| Crystal | Symmetry | Case | Theory | Strain-induced change in total energy [meV atom⁻¹] | Applied uniaxial stress (σ > 0 for tension) [GPa] |
|---|---|---|---|---|---|
| BeSe | P4/nmm, tetragonal | +1% axial strain in the [100] direction | PET-OMAD-S+D3(BJ) (machine-learned potential) | 0.692 | 1.301 |
| MgZnO2 | I41/amd, tetragonal | -1.6% axial strain in the [001] direction | PET-MAD-S 1.6 (machine-learned potential) | 1.400 | -3.049 |
| Sc3GaAlN5 | R3m, rhombohedral | +3% axial strain in the [0001] direction | PET-OMat-S (machine-learned potential) | 9.267 | 7.581 |
| Mg3HgS4 | P-43m, cubic | -0.75% axial strain in the [001] direction | LDA | 0.128 | -0.199 |